Computed values

- (11-20)-oriented rhombohedral CsGeCl3 surface (space group R3m, #160), slab thickness = 7.7 Å: r2SCAN surface energy 0.08 J/m²
- TaW2 (space group Fmmm, #69): PBE formation energy -0.06 eV per atom
- NbW2MoS8 (space group Pmm2), neutral Mo-on-W antisite (site 2 of 2), 24-atom cell: PBE density of states within about 0.4 eV of the Fermi level 0.240 states/eV per atom
- (101)-oriented ordered Na2S0.5Se0.5 surface (space group P4/mmm, #123), slab thickness = 3.8 Å: PBEsol ionization energy 3.95 eV